{"compound": "SiOCH, modeled as methylated amorphous SiO₂ with 2.8 Si-CH₃ and 1.4 OH per nm²", "system": "reaction benzaldehyde → C7H6O(CH3)* (in which the surface's Si-C bond parts, with what it took from the surface in brackets), 1.45 nm² periodic slab, gas held at 10 Pa", "method": "transition-state theory on optB88-vdW//r²SCAN+rVV10", "remark": "r2SCAN+rVV10 missed its lab check on sticking probabilities; a lower, reacted state exists; one patch of a glass that a learned potential made; the slab may have a lower form; with estimated vibrations", "base-10 logarithm of the per-site net rate in s⁻¹ at 150 °C, assuming no competing reactions": -26.5, "base-10 logarithm of the per-site net rate in s⁻¹ at 250 °C, assuming no competing reactions": -21.7, "base-10 logarithm of the per-site net rate in s⁻¹ at 350 °C, assuming no competing reactions": -18.4, "base-10 logarithm of the per-site net rate in s⁻¹ at 450 °C, assuming no competing reactions": -16.0}
{"compound": "amorphous Si3N4 with 4.3 NH2 and 4.3 NH per nm²", "system": "reaction N-[C4H8O]* + HfI4 → N-HfI3* + [C4H8O]I* at a full inhibitor layer of butanal (bound by butanal → C4H8O*; 0.9 per nm²), 1.16 nm² cell, gas at 10 Pa", "method": "transition-state theory on r²SCAN+rVV10", "remark": "not checked against measurements; an unconfirmed saddle; its edge-sharing tetrahedra may be unusually reactive; one patch of a glass that a learned potential made; the product can fall back, so it assumes a further step that takes 1 s; the slab has a lower form; with estimated vibrations", "base-10 logarithm of the per-site net rate in s⁻¹ at 150 °C, assuming no competing reactions": -2.0, "base-10 logarithm of the per-site net rate in s⁻¹ at 250 °C, assuming no competing reactions": -1.6, "base-10 logarithm of the per-site net rate in s⁻¹ at 350 °C, assuming no competing reactions": -2.5}